MVS gives L12 FePt3 (at 5 GPa) (remark: not the ground state) a DOS within ~0.2 eV of EF of 0.594 states/eV per atom, a mean carrier speed at the Fermi energy of 4.567 10⁵ m/s, a spin polarisation of the electronic states near the Fermi level of -55.07 % and a highest spin magnetic moment among all atomic sites of 3.494 μ_B. As measured, FePt3 (Cu3Au type, Pm-3m) at ambient pressure has an ordered moment of 3.3 μB (for Fe, 0 K, saturation moment). r2SCANh gives MgInF5 (space group No. 71) a calculated bandgap energy of 5.69 eV.